* monoclinic La₂Mo₂C₃ (C2/m), (010) surface, 3.4 Å thick: DFT (r2SCAN) work function 2.0 eV
* CaPdNiP2 (I-4m2), (100) surface, 4.0 Å film: DFT (LDA) work function 4.0 eV